Computed values

Ca4IrZn3 (Pmm2)
functional: DFT-r2SCAN
R(450 nm): 53 %
R(550 nm): 57 %
R(633 nm): 59 %
R(650 nm): 59 %

Ca2UF8 (I4/mmm)
functional: r²SCAN+U
magnitude of the U spin magnetic moment with spin-orbit coupling: 1.63 μ_B
net spin moment with SOC: 1.91 μB per formula unit